r2SCAN shifted to the HSE06 gap gives AgF$_{5}$RbY (C2/c, #15) a refractive index at long wavelengths of 1.47, an electronic permittivity of 2.17, a refractive index at 589 nm of 1.48, a birefringence at long wavelengths of 0.022, a birefringence at 589 nm of 0.023 and a Abbe number of 73.

r2SCAN+rVV10 shifted to the HSE06 gap gives Br$_{2}$Cl$_{4}$In$_{2}$Zr (C2/m, #12) a refractive index at long wavelengths of 2.14, an electronic permittivity of 4.57, a refractive index at 589 nm of 2.25, a birefringence at long wavelengths of 0.014, a birefringence at 589 nm of 0.016 and a Abbe number of 14.

r2SCAN+rVV10 shifted to the HSE06 gap gives C$_{12}$H$_{10}$ClNO$_{2}$Ru (P$\bar{1}$, #2) a refractive index at long wavelengths of 1.90, an electronic permittivity of 3.60, a refractive index at 589 nm of 1.96, a birefringence at long wavelengths of 0.256, a birefringence at 589 nm of 0.299 and a Abbe number of 20.

r2SCAN+rVV10 shifted to the HSE06 gap predicts that FrCeS2 (R-3m) has a refractive index at long wavelengths of 2.04, an electronic permittivity of 4.15, a refractive index at 589 nm of 2.10, a birefringence at long wavelengths of 0.062, a birefringence at 589 nm of 0.073 and a Abbe number of 21.